DFT results

Compound  Case  Theory  Remark  Result
ClF3 on a fluorinated rutile TiO2(110) slab with 5.2 terminal and 5.2 bridging F per square nanometre  coverage 0.87 per nm², intact  r2SCAN+rVV10  the surface is metastable, as it has a lower form  shortest non-bonded adsorbate Cl to surface F distance 2.63 Å; largest Cl-F bond length change upon adsorption 0.029 Å
gas-phase dissociative attachment (e + GaCl(NH3) → NH3 + GaCl⁻)  -  PBE0-D3(BJ)//ωB97X-D3(BJ)  not checked against measurements  reaction threshold energy from thermochemistry at 0 K 0.15 eV
one Na atom on a free-standing 1H-WSe2 sheet with an O impurity on one Se site of the upper surface  where it lands from above  r2SCAN+rVV10  the spin state depends on the k-mesh  Na magnetic moment (Hirshfeld) 0.00 Bohr magnetons; total spin magnetic moment 1 Bohr magnetons
amorphous In-Ga-Zn oxide (In:Ga:Zn = 3:2:1)  -  r2SCAN  a learned potential made the glass  P(CN = 2) for O 0 %; P(CN = 3) for O 50 %; P(CN = 4) for O 49 %; P(CN = 5) for O 1 %